DFT results

La8SiSb5 in I-4 by r2SCAN+SOC => density of states within about 0.4 eV of the Fermi energy 0.876 states/eV per atom
VHfO4 in C2/m by r2SCAN+D3(BJ) => maximum atom-resolved spin moment 0.786 Bohr magnetons